Task: estimate the DFT-PBEsol result for orthorhombic NiRu3Zr2Si2Ge (space group Amm2, orthorhombic).
Answer: ΔE_f -0.65 eV atom⁻¹

Task: estimate the PET-MAD-S 1.6 (machine-learned potential) result for La2STe2 (space group Cmc21).
Answer: ΔE_f -2.12 eV atom⁻¹

Q: What does DFT-PBEsol give for LaYCu2Hf4N8 (space group Amm2)?
A: The ΔE_f is -1.44 eV atom⁻¹.

Q: What does r2SCAN+D3(BJ) give for Sn3Ge2S5Se5 (space group Cm)?
A: The ΔE_f is -0.39 eV atom⁻¹.